DFT results

α-cristobalite SiO2(101) surface with a single-silanol density of 4.9 nm⁻², reaction OH* + MeSO3H → O3SMe* + H2O (surface group's replacement), 1.63 nm² cell by ωB97M-V//r²SCAN+rVV10 with a CCSD(T) cluster correction (remark: not checked against measurements) => adsorption energy before reaction (negative if bound) -0.99 eV, reaction energy (from the separated reactants to the separated products) -0.33 eV, reaction energy (from the separated reactants to the adsorbed products, before desorption) -0.84 eV, desorption energy of the gaseous product 0.51 eV
otherwise H-terminated Si(110), reaction Si2H6(g) → Si2H5* + H* (dissociative adsorption) at two bonded surface atoms (bare Ge and bare Ge), 1.25 nm² cell by RPBE//r²SCAN+rVV10 (remark: not checked against measurements) => adsorption energy before reaction (negative if bound) 0.24 eV, reaction energy (from the separated reactants to the product) -0.83 eV
clean Si(001)-(2×1) under +3.0% biaxial strain, reaction SiHCl3(g) → SiHCl2* + Cl* (dissociative adsorption; the two halves go to the two atoms of one dimer) at whichever two nearby dimer atoms give the lowest path (bare Si and bare Si), 2.51 nm² cell by r²SCAN+rVV10 (remark: not checked against measurements) => adsorption energy before reaction (negative if bound) -0.39 eV, reaction energy (from the separated reactants to the product) -2.49 eV
clean (001) surface of germanium with 2×1 periodicity, reaction SiH4(g) → SiH3* + H* (dissociative adsorption) at the two atoms of one dimer (bare Ge and bare Ge), 2.56 nm² cell by rev-vdW-DF2//r²SCAN+rVV10 (remark: not checked against measurements) => adsorption energy before reaction (negative if bound) -0.28 eV, reaction energy (from the separated reactants to the product) -1.16 eV
β-Si3N4(0001) substrate with reactive-site densities of 6.0 NH2/nm² and 6.0 NH/nm², reaction N-H* + SiMe3(NHSiMe3) → N-SiMe3* + SiMe3(NH2) (first ligand exchange), 1.50 nm² cell by rev-vdW-DF2//r²SCAN+rVV10 (remark: not checked against measurements) => adsorption energy before reaction (negative if bound) -0.55 eV, reaction energy (from the separated reactants to the separated products) -0.16 eV, reaction energy (from the separated reactants to the adsorbed products, before desorption) -0.59 eV, desorption energy of the gaseous product 0.44 eV
otherwise hydrogen-terminated 4H-SiC(000-1) surface, reaction H(g) + SiH3* → SiH2* + H2(g) (abstraction by a radical) at a surface C atom, a neighbouring C bears H, 0.98 nm² cell by HSE06-D3(BJ)//r²SCAN+rVV10 with a CCSD(T) cluster correction (remark: not checked against measurements) => adsorption energy before reaction (negative if bound) -0.03 eV, reaction energy (from the separated reactants to the separated products) -0.61 eV, reaction energy (from the separated reactants to the adsorbed products, before desorption) -0.67 eV, desorption energy of the gaseous product 0.06 eV